Calculated properties

Crystal, Symmetry, Theory, D_calc [g/cc], Average nearest-neighbor distance [angstrom], Cell length a [angstrom], c-axis lattice parameter [angstrom], Mean As-site bond distance (CN = 6) [angstrom]
rhombohedral NaAsSeTe, R3m, GGA-PBEsol, 5.008, 2.818, 4.018, 21.67, 2.791